Compound & Symmetry & Method & E − E(Fmmm ordering) [meV atom⁻¹] \\
\hline
TlGaSeTe & Pm & DFT-LDA & -1.278 \\